Within HSE06, AgZnInSe3 (space group Cm) is found to have a V/N of 26.5 Å^3/atom.
Within HSE06, Sc₆PtSe₂ (space group P6̄2m) (remark: doubtful: it includes the strain energy of another functional's geometry) is found to have an E_form of -1.07 eV per atom.